Calculated properties

We ran HSE06 on a vacancy of Ge next to a vacancy of O in rutile GeO2 [P42/mnm] (in its lowest form at each charge) (remark: the supercell may bias an open shell's anisotropy; not checked against measurements) and found that its formation energy change ΔE_form at the VBM for defect charge -1 and a -1.5% hydrostatic change in cell volume is 120 meV, its formation energy change ΔE_form at the VBM for defect charge -1 and a +1.5% hydrostatic change in cell volume is -145 meV, its change in defect formation energy at -2% biaxial strain in the (001) plane for charge state -1, with the Fermi level at the VBM is 318 meV, its change in defect formation energy at +2% biaxial strain in the (001) plane for charge state -1, with the Fermi level at the VBM is -446 meV, its change in defect formation energy at -1% strain under uniaxial stress along [100] for charge state -1, most favorable orientation, Fermi level at the VBM is 44 meV and its change in defect formation energy at +1% strain under uniaxial stress along [100] for charge state -1, most favorable orientation, Fermi level at the VBM is -62 meV.